{"compound": "the reaction HfNBr3* → HfBr3* + N* on Hf/N-terminated HfN(100)", "method": "r2SCAN+rVV10//rev-vdW-DF2", "remark": "the same calculation in rev-vdW-DF2 missed its lab check; no saddle, and the path may rise further", "maximum energy along the proposed reaction path, relative to the adsorbed reactant [eV]": 3.09}
{"compound": "the reaction SiI3* → SiI2* + I* on Co/Si-terminated CoSi2(110)", "method": "optB88-vdW//rev-vdW-DF2", "remark": "the same calculation in rev-vdW-DF2 missed its lab check; no saddle, as the path falls straight to the products", "maximum energy along the proposed reaction path, relative to the adsorbed reactant [eV]": 0.14}
{"compound": "reaction Ir(C2H4)2(acac)* → Ir(C2H4)(acac)* + C2H4* on Ir(111) precovered with 6.2 CH3 per nm²", "system": "1.61 nm² cell, acac: acetylacetonate", "method": "optB88-vdW//rev-vdW-DF2", "remark": "the same calculation in rev-vdW-DF2 missed its lab check on clean surfaces' barriers; a lower path may have been missed; no saddle was found on the path", "maximum energy along the proposed reaction path, relative to the adsorbed reactant [eV]": 1.95, "maximum energy along the proposed reaction path, relative to the gas-phase reactant [eV]": 0.97}
{"compound": "loss of C2H5 from adsorbed Al(C2H5)3, giving Al(C2H5)2* and C2H5*, on Al-terminated RuAl(100) already carrying 1.9 PF3 per nm²", "system": "1.07 nm² cell", "method": "optB88-vdW//rev-vdW-DF2", "remark": "the same calculation in rev-vdW-DF2 missed its lab check on clean surfaces' barriers; an adsorbed state may be short-lived; no saddle, and the path may rise further", "maximum energy along the proposed reaction path, relative to the adsorbed reactant [eV]": 0.50}
{"compound": "the reaction MoO2F2* → MoO2F* + F* on Mo(110) precovered with 23.2 B per nm²", "system": "1.12 nm² cell", "method": "r2SCAN+rVV10//rev-vdW-DF2", "remark": "the same calculation in rev-vdW-DF2 missed its lab check on clean surfaces' barriers; the barrier may be far too high, as the path may not begin at the reactant's lowest pose; the barrier may be far too high, as the top wasn't joined to the reactant; no saddle, as the path falls straight to the products", "maximum energy along the proposed reaction path, relative to the adsorbed reactant [eV]": 0.36, "maximum energy along the proposed reaction path, relative to the gas-phase reactant [eV]": -1.62}
{"compound": "decomposition of MoOI3* into MoI3* and O* over the Mo/Si-terminated (110) facet of MoSi2 in its tetragonal phase", "method": "optB88-vdW//rev-vdW-DF2", "remark": "the same calculation in rev-vdW-DF2 missed its lab check; the barrier may be far too high, as the top wasn't joined to the reactant; no saddle, as the path falls straight to the products", "maximum energy along the proposed reaction path, relative to the adsorbed reactant [eV]": 0.78}
{"compound": "N2O(ad) → N2(ad) + O(ad) on EtCp/Rh(111) (EtCp precoverage 1.9 × 10¹⁴ cm⁻²)", "system": "1.57 nm² cell", "method": "RPBE//rev-vdW-DF2", "remark": "no saddle was found on the path; the reactant is unbound in this method, so this means little; the top lies below the separated reactants or products", "maximum energy along the proposed reaction path, relative to the adsorbed reactant [eV]": -0.01}
{"compound": "reaction Al(CH3CH(CH2)CH3)2(iPr-amd)* → Al(CH3CH(CH2)CH3)2* + iPr-amd* on Al/Cu-terminated η2-CuAl(001) (axes b < c < a)", "system": "iPr-amd: N,N'-diisopropylacetamidinate", "method": "rev-vdW-DF2", "remark": "this method missed its lab check; no saddle, as the path falls straight to the products; the top lies below the separated reactants or products", "maximum energy along the proposed reaction path, relative to the adsorbed reactant [eV]": -0.05, "maximum energy along the proposed reaction path, relative to the gas-phase reactant [eV]": -1.41}
{"compound": "the reaction MoCl4* → MoCl3* + Cl* on Si-terminated Mo3Si(110) precovered with 8.9 Si per nm²", "system": "1.35 nm² cell", "method": "RPBE//rev-vdW-DF2", "remark": "no saddle was found on the path", "maximum energy along the proposed reaction path, relative to the adsorbed reactant [eV]": 0.02, "maximum energy along the proposed reaction path, relative to the gas-phase reactant [eV]": -0.50, "change in energy of the proposed path's highest point on going from the clean to the covered surface, both measured from the gas [eV]": 0.75}
{"compound": "reaction Ti(CH3)2Cp2* → Ti(cyclo[CCHCHCHCH])(CH3)2(Cp)* + H* on Si-terminated C54-TiSi2(111) precovered with 3.9 N(CH3)2 per nm²", "system": "1.82 nm² cell", "method": "RPBE//rev-vdW-DF2", "remark": "the surface itself rearranges; the layer rearranges into a higher form than its reference, and a lower one may exist; the search may have missed a lower arrangement of the layer; the barrier may be far too high, as the top wasn't joined to the reactant; no saddle, as the path falls straight to the products; the reactant is unbound in this method, so this means little", "maximum energy along the proposed reaction path, relative to the adsorbed reactant [eV]": 3.83}
{"compound": "SiHCl3* → SiCl3* + H* on Ni-precovered Ni/Si-terminated NiSi(111) (7.8 Ni/nm²)", "system": "1.16 nm² cell", "method": "optB88-vdW//rev-vdW-DF2", "remark": "the same calculation in rev-vdW-DF2 missed its lab check on clean surfaces' barriers; an adsorbed state may be short-lived; it may split as it lands; no saddle, as the path falls straight to the products", "maximum energy along the proposed reaction path, relative to the adsorbed reactant [eV]": 0.14}
{"compound": "the reaction SiH2Cl2* → SiHCl2* + H* on Si-terminated NbSi2(10-12) precovered with 5.2 I per nm²", "system": "1.53 nm² cell", "method": "RPBE//rev-vdW-DF2", "remark": "the surface itself rearranges; the layer rearranges into a higher form than its reference, and a lower one may exist; the barrier may be far too high, as the top wasn't joined to the reactant; no saddle, as the path falls straight to the products; the reactant is unbound in this method, so this means little", "maximum energy along the proposed reaction path, relative to the adsorbed reactant [eV]": 0.72}